DFT results

Within r²SCAN, Cu_Ga-H complex near the a-SiO₂/a-InGaZnO₄ interface (in the amorphous InGaZnO₄, 2.8 Å away from interface 1) (remark: one site in one model; one charge is only metastable; the glass itself may hold the carrier; involves a charge at which the stack's own anions bond to each other; a broken-symmetry spin state; not checked against measurements) is found to have a transition level above valence band of amorphous InGaZnO4 (+3/+2) of -0.30 eV.
near-interface Al_Ga in an a-Al₂O₃/a-InGaZnO₄ stack (5-coordinated site (all O) in amorphous InGaZnO₄, 0.3 Å away from interface 2) was studied in HISS (remark: one site in one model; a metastable level in HSE06; the same calculation in HSE06 missed its lab check), where its transition level above valence band of amorphous InGaZnO4 (+1/0) equals 1.81 eV.
Within TASK, an O vacancy with added 2 H near the interface of amorphous HfO2 on amorphous InGaZnO4 (2.0 Å into the amorphous InGaZnO4 from interface 2) (remark: one site in one model; a metastable level in HSE06; the glass itself may hold the carrier; the passivant doesn't stay bonded at the defect; the same calculation in HSE06 missed its lab check) is found to have a transition level above valence band of amorphous InGaZnO4 (+4/+3) of 2.36 eV.